First-principles data

Mg2Zr2Sc [#139] / DFT-r2SCAN / elastic stiffness constant C33 85.42 GPa / elastic stiffness constant C44 55.46 GPa / Poisson's ratio (Voigt–Reuss–Hill average) 0.274 / aggregate compressional wave velocity VP 5.209 km s⁻¹ / transverse acoustic velocity vT in polycrystalline form 2.907 km s⁻¹ / elastic-constant Debye temperature TD 339.8 K
GeSnO3 [R3m] / DFT-HSE06 / elastic stiffness constant C33 147.3 GPa / elastic stiffness constant C44 47.22 GPa / Poisson's ratio (Voigt–Reuss–Hill average) 0.306 / aggregate compressional wave velocity VP 5.777 km s⁻¹ / transverse acoustic velocity vT in polycrystalline form 3.055 km s⁻¹ / elastic-constant Debye temperature TD 425.6 K
SrRh4P3 [#123] / DFT-PBEsol / elastic stiffness constant C33 123.4 GPa / elastic stiffness constant C44 47.60 GPa / Poisson's ratio (Voigt–Reuss–Hill average) 0.274 / aggregate compressional wave velocity VP 5.298 km s⁻¹ / transverse acoustic velocity vT in polycrystalline form 2.958 km s⁻¹ / elastic-constant Debye temperature TD 387.7 K
CsRbZnFeH6 [#156] / DFT-r2SCAN / elastic stiffness constant C33 159.3 GPa / elastic stiffness constant C44 9.53 GPa / Poisson's ratio (Voigt–Reuss–Hill average) 0.258 / aggregate compressional wave velocity VP 3.630 km s⁻¹ / transverse acoustic velocity vT in polycrystalline form 2.073 km s⁻¹ / elastic-constant Debye temperature TD 279.5 K
Ti2Co3Si [P63/mmc] / DFT-PBEsol / elastic stiffness constant C33 403.0 GPa / elastic stiffness constant C44 55.71 GPa / Poisson's ratio (Voigt–Reuss–Hill average) 0.307 / aggregate compressional wave velocity VP 7.117 km s⁻¹ / transverse acoustic velocity vT in polycrystalline form 3.756 km s⁻¹ / elastic-constant Debye temperature TD 547.3 K
NaAg2GaCl6 [#146] / DFT-PBEsol / elastic stiffness constant C33 40.21 GPa / elastic stiffness constant C44 9.13 GPa / Poisson's ratio (Voigt–Reuss–Hill average) 0.383 / aggregate compressional wave velocity VP 3.487 km s⁻¹ / transverse acoustic velocity vT in polycrystalline form 1.519 km s⁻¹ / elastic-constant Debye temperature TD 181.6 K
ScCuTe2 [#166] / DFT-HSE06 / elastic stiffness constant C33 93.05 GPa / elastic stiffness constant C44 5.31 GPa / Poisson's ratio (Voigt–Reuss–Hill average) 0.385
Hf2TaNbCr8 [#115] / DFT-r2SCAN / elastic stiffness constant C33 328.7 GPa / elastic stiffness constant C44 93.12 GPa / Poisson's ratio (Voigt–Reuss–Hill average) 0.333 / aggregate compressional wave velocity VP 5.765 km s⁻¹ / transverse acoustic velocity vT in polycrystalline form 2.883 km s⁻¹ / elastic-constant Debye temperature TD 398.1 K
LaInSeTe [#160] / DFT-PBEsol / elastic stiffness constant C33 50.86 GPa / elastic stiffness constant C44 24.60 GPa / Poisson's ratio (Voigt–Reuss–Hill average) 0.273 / aggregate compressional wave velocity VP 3.113 km s⁻¹ / transverse acoustic velocity vT in polycrystalline form 1.740 km s⁻¹ / elastic-constant Debye temperature TD 180.3 K
SrCu2GeSb2 [#164] / DFT-PBEsol / elastic stiffness constant C33 63.75 GPa / elastic stiffness constant C44 18.48 GPa / Poisson's ratio (Voigt–Reuss–Hill average) 0.351 / aggregate compressional wave velocity VP 3.562 km s⁻¹ / transverse acoustic velocity vT in polycrystalline form 1.709 km s⁻¹ / elastic-constant Debye temperature TD 204.7 K
Hf3ZrBi2As2 [#156] / DFT-r2SCAN / elastic stiffness constant C33 179.1 GPa / elastic stiffness constant C44 99.61 GPa / Poisson's ratio (Voigt–Reuss–Hill average) 0.275 / aggregate compressional wave velocity VP 4.160 km s⁻¹ / transverse acoustic velocity vT in polycrystalline form 2.320 km s⁻¹ / elastic-constant Debye temperature TD 272.0 K
CdGeCl6 [#148] / DFT-PBEsol / elastic stiffness constant C33 67.27 GPa / elastic stiffness constant C44 19.18 GPa / Poisson's ratio (Voigt–Reuss–Hill average) 0.270 / aggregate compressional wave velocity VP 3.758 km s⁻¹ / transverse acoustic velocity vT in polycrystalline form 2.111 km s⁻¹ / elastic-constant Debye temperature TD 247.2 K
V2Co [#140] / DFT-r2SCAN / elastic stiffness constant C33 390.2 GPa / elastic stiffness constant C44 73.61 GPa / Poisson's ratio (Voigt–Reuss–Hill average) 0.366 / aggregate compressional wave velocity VP 6.551 km s⁻¹ / transverse acoustic velocity vT in polycrystalline form 3.008 km s⁻¹ / elastic-constant Debye temperature TD 436.0 K
Ti3Pt12Cu [#123], in the Mn3Pt12Cu lattice / DFT-r2SCAN / elastic stiffness constant C33 361.2 GPa / elastic stiffness constant C44 128.4 GPa / Poisson's ratio (Voigt–Reuss–Hill average) 0.321 / aggregate compressional wave velocity VP 4.745 km s⁻¹ / transverse acoustic velocity vT in polycrystalline form 2.438 km s⁻¹ / elastic-constant Debye temperature TD 331.1 K
MgPd5Cd2 [I4/mmm] / DFT-PBEsol / elastic stiffness constant C33 160.4 GPa / elastic stiffness constant C44 91.65 GPa / Poisson's ratio (Voigt–Reuss–Hill average) 0.357 / aggregate compressional wave velocity VP 4.461 km s⁻¹ / transverse acoustic velocity vT in polycrystalline form 2.106 km s⁻¹ / elastic-constant Debye temperature TD 281.7 K
V2CrCo9 [#123] / DFT-r2SCAN / elastic stiffness constant C33 443.0 GPa / elastic stiffness constant C44 219.7 GPa / Poisson's ratio (Voigt–Reuss–Hill average) 0.245 / aggregate compressional wave velocity VP 7.503 km s⁻¹ / transverse acoustic velocity vT in polycrystalline form 4.362 km s⁻¹ / elastic-constant Debye temperature TD 660.2 K